DFT results

Ni₃SiO₅ [C2/m, #12]; r2SCAN+U; bulk modulus 179 GPa
scandium zirconium germanide (Sc₂ZrGe₃) [Pnma, #62], (230)-oriented surface; r²SCAN; surface energy 1.09 J/m²
RuPt [R-3m], (0001) surface, sites: 2; RPA, on RPBE's structures; adsorption energy of H in the RPA -0.17 eV; adsorption energy of CO in the RPA -0.83 eV; adsorption energy of H less that of CO in the RPA 0.66 eV
lutetium hafnium sulfide (Lu₂HfS₅) [C2/m, #12]; r2SCAN+D4; bulk modulus 37 GPa
platinum gallium silicide (Pt₃GaSi₅) [Imm2, #44], single phosphorus impurity atom; r²SCAN; heat of solution of P 0.69 eV; heat of solution of P at saturation 1.37 eV; change of volume by one atom of P 1.0 Å³; excess of the heat at saturation over that from the element 0.67 eV
Al₈C₃N₄ [R-3m, #166], neutral Va(N) center, N-rich growth conditions; r²SCAN; defect formation energy 4.40 eV
Ni-Zn compound NiZn₂ [P-3m1, #164]; r²SCAN; density 8.56 g/cm³; energy above competing phases 71 meV/atom; cohesive energy 2.68 eV/atom; states at Fermi level 0.35 per eV per atom
sodium indium oxide (Na₅InO₄) [Pmmn, #59]; r²SCAN; bulk modulus 56 GPa
RbKNaBiTe₃ [P2₁3, #198]; r2SCAN+rVV10; energy of formation -0.90 eV per atom
Cu4MgO5 [I4/m]; r²SCAN; density 5.94 g/cm³; energy above competing phases 128 meV/atom; cohesive energy 4.23 eV/atom
Cu-Zn-Ga compound Cu₁₁ZnGa₄ [Cm, #8]; r²SCAN; calculated band gap 0.00 eV
ThCr2Si2-type LaNi₂As₂; r²SCAN; bulk modulus 93 GPa
Sr2CoTaO6 [P-62c]; r²SCAN; energy of formation -2.84 eV per atom
LiCuMgSnS₄ [Pc, #7], Va(S) center; the study of a defect in DD-RSH-CAM (on r2SCAN's structures); defect's donor level by DD-RSH-CAM, below the conduction-band bottom 2.25 eV; distance of the anion vacancy's deepest level from a band edge, by DD-RSH-CAM 0.83 eV
Sn₂(AsO₄)(PO₄)(OH)₂·2H₂O [P1, #1]; DD-r2SCANH with spin-orbit coupling; calculated band gap 7.75 eV
lutetium gold oxide (LuAu₃O₆) [P3₁21, #152]; r²SCAN; calculated band gap 1.56 eV
Be₃ReO₂(OH)N₂ [Pm, #6]; r2SCAN+rVV10; net moment 0.00 μB per atom
Y₁₁PaTa₃MoO₂₈ [P2, #3]; r²SCAN; density 6.55 g/cm³; energy above competing phases 32 meV/atom; cohesive energy 7.29 eV/atom
Fe-Ru-Pd compound Fe₃RuPd₁₂ [P4/mmm, #123]; r²SCAN; calculated band gap 0.00 eV
zinc tantalate (ZnTa₂O₆) [R3, #146]; r²SCAN; calculated least direct gap 3.87 eV [measured: ZnTa2O6 (Pbcn): band gap = 4.36 eV]
Ag4Zn2Br3Cl5 [P-43m]; r²SCAN; density 4.78 g/cm³; energy above competing phases 33 meV/atom; cohesive energy 2.61 eV/atom
MnTi23O48 [Cm]; r2SCAN+U; volume 11.9 Å³ per atom
Ba₈As₂Se₅ [I4/mmm, #139]; HSE06+D3; energy of formation -1.91 eV per atom
rubidium bismuth niobium oxide (Rb₂BiNbO₆) [P4mm, #99]; r²SCAN; energy of formation -1.94 eV per atom
Co-Ni compound CoNi₉ [Cmcm, #63]; r²SCAN; volume 10.6 Å³ per atom
magnesium mercury zinc selenide (Mg₃₄HgZnSe₃₆) [P-3m1, #164]; HSE06; calculated band gap with spin-orbit coupling 2.28 eV
Ba-Sr-Bi compound BaSrBi₆ [Cm, #8], Hᵢ center; r2SCAN+rVV10 (remark: in a cell of 8 atoms); binding energy of one added H atom -0.64 eV; volume that one added H atom takes up 4.2 Å³
tungsten molybdenum selenide (W₃MoSe₈) [P-6m2, #187]; HSE06+D3; volume 18.9 Å³ per atom
K2S [Pnma]; the study of doping limits (r2SCAN+rVV10, against HSE06's band edges); p-type doping limit above the valence-band top 0.19 eV; n-type doping limit below the conduction-band bottom -0.07 eV
mercury beryllium bromide (HgBe₃Br₆) [R-3, #148]; r2SCAN+rVV10; density 4.16 g/cm³; energy above competing phases 62 meV/atom; cohesive energy 3.09 eV/atom
lithium silver arsenide (Li₇Ag₂As₃) [Cc, #9]; HSE06; calculated band gap 1.29 eV
iron boride (FeB₃) [P2₁/m, #11]; r²SCAN; density 5.08 g/cm³; energy above competing phases 36 meV/atom; cohesive energy 5.91 eV/atom; states at Fermi level 0.04 per eV per atom